Calculated properties

Compound & Case & Theory & Remark & I–Ge bond-stretching force constant (4 nearest Ge neighbours) [eV/Å²] \\
\hline
diamond-cubic germanium & substitutional I impurity (IGe), q = +1 & DFT-PBEsol & rough, as its electronic state depends on the k-points; the host's gap nearly or wholly closes in this functional; the force constants are rough & 1.6 \\